Calculated properties

Within r²SCAN, interstitial B in Hf3C2O (C2/m) (remark: with one O atom pushed out of its site) is found to have a binding energy of a single interstitial B atom of -1.44 eV and a lattice volume expansion due to a single boron interstitial of 11.8 Å^3. The point defect B_i in perovskite YRuO3 was studied in r²SCAN, where its binding energy of a single interstitial B atom equals -0.86 eV, its lattice volume expansion due to a single boron interstitial equals 6.3 Å^3 and its change in total magnetic moment of the cell on adding one B atom equals 1 μB. Interstitial B in Y8Si11 (Imm2) was studied in r²SCAN, where its binding energy of a single interstitial B atom equals -0.31 eV, its lattice volume expansion due to a single boron interstitial equals -2.6 Å^3 and its change in total magnetic moment of the cell on adding one B atom equals 0.00 μB. Within r2SCAN+rVV10, the point defect B_i in monoclinic Cd2Zn2Te3Se (C2) is found to have a binding energy of a single interstitial B atom of -3.75 eV, a lattice volume expansion due to a single boron interstitial of 19.7 Å^3 and a change in total magnetic moment of the cell on adding one B atom of 1 μB. Interstitial B in RuO3 (P6322) was studied in r²SCAN, where its binding energy of a single interstitial B atom equals 6.89 eV, its lattice volume expansion due to a single boron interstitial equals 5.1 Å^3 and its change in total magnetic moment of the cell on adding one B atom equals 0.00 μB. Within r²SCAN, interstitial B in Pd4Ge (P-1) is found to have a binding energy of a single interstitial B atom of 0.07 eV, a lattice volume expansion due to a single boron interstitial of 12.2 Å^3 and a change in total magnetic moment of the cell on adding one B atom of 0.00 μB. Within r²SCAN, the point defect B_i in hexagonal Nb2Mo2AlC3 (P63/mmc) (remark: with one C atom pushed out of its site) is found to have a binding energy of a single interstitial B atom of -0.46 eV and a lattice volume expansion due to a single boron interstitial of 3.2 Å^3. Within r²SCAN, the point defect B_i in cubic TiAl3 is found to have a binding energy of a single interstitial B atom of -1.26 eV, a lattice volume expansion due to a single boron interstitial of 11.2 Å^3 and a change in total magnetic moment of the cell on adding one B atom of 0.00 μB. The point defect B_i in triclinic Zr7O8N4 (P1) was studied in r²SCAN (remark: may include the filling of a band), where its binding energy of a single interstitial B atom equals -2.72 eV. Within r²SCAN, interstitial B in Mn5GeSi2 (Amm2) is found to have a binding energy of a single interstitial B atom of 0.26 eV, a lattice volume expansion due to a single boron interstitial of -0.6 Å^3 and a change in total magnetic moment of the cell on adding one B atom of -2.46 μB. The point defect B_i in tetragonal ScMgAl2 (P4/mmm) was studied in r²SCAN, where its binding energy of a single interstitial B atom equals -0.91 eV, its lattice volume expansion due to a single boron interstitial equals 9.7 Å^3 and its change in total magnetic moment of the cell on adding one B atom equals 0.00 μB. The point defect B_i in orthorhombic Gd3AlO6 (Cmc21) was studied in r²SCAN, where its binding energy of a single interstitial B atom equals -4.03 eV, its lattice volume expansion due to a single boron interstitial equals 6.3 Å^3 and its change in total magnetic moment of the cell on adding one B atom equals -1 μB.